First-principles data

Formula  Space group  System  lab value  Method  Remark  Result
Ag2CuTiSe4  I-4  -  -  PBEsol  -  D(E) averaged from about 0.2 eV below to about 0.2 eV above EF 0.757 states/eV per atom
Zn5SeTe4  I-4  -  -  SevenNet-0 (machine-learned potential)  -  G_VRH 14.87 GPa; isotropic Young's modulus in the Voigt–Reuss–Hill (VRH) scheme 40.02 GPa; elastic stiffness coefficient c11 59.69 GPa; elastic stiffness coefficient c12 33.23 GPa; elastic stiffness coefficient c13 37.09 GPa; elastic stiffness coefficient c33 55.00 GPa
Hf4Fe3Ir  P4/mmm  -  -  LDA  doubtful  spin polarization P close to the Fermi level 33.67 %
36H-silicon carbide  P3m1  +4.5% uniaxial strain along [0001]  unstrained SiC (4H, P63mc): band gap 3.23 eV (approximate)  LDA  -  calculated band gap 1.6 eV
Y3NbO7  Pnma  -  -  MACE-MPA-0 (machine-learned potential)  -  atomic volume 14 A^3/atom
VGaF3  Pm-3m  -2% biaxial strain in the (001) plane  -  HSE06  -  density 4.270 g cm⁻³; mean nearest-neighbour (NN) spacing 2.212 Å; minimum first-shell distance around F 2.031 Å; first-shell F bond distance (max.) 2.093 Å; (001) out-of-plane strain 0.975 %
NiCo2CuAl4  R-3m  -  -  PBEsol  -  formation enthalpy -0.5 eV/atom
Cs3SO4F  P-43m  -  -  SevenNet-l3i5 (machine-learned potential)  -  atomic volume 24 A^3/atom
Hf6Si2BC  C2/m  -  -  PET-OMat-S (machine-learned potential)  -  atomic volume 17 A^3/atom
CH3Cl3Sn  Pnma  -  -  HSE06+D3(BJ)  -  conduction-band effective mass 0.70 m_0
C7H3F2N  P21/m  -  -  HSE06+D3(BJ)  -  calculated lowest direct band-gap energy E_dir 4.588 eV
Ag5S2Cl  C2/m  -  -  rSCAN  doubtful: it includes the strain energy of another functional's geometry  formation enthalpy -0.2 eV/atom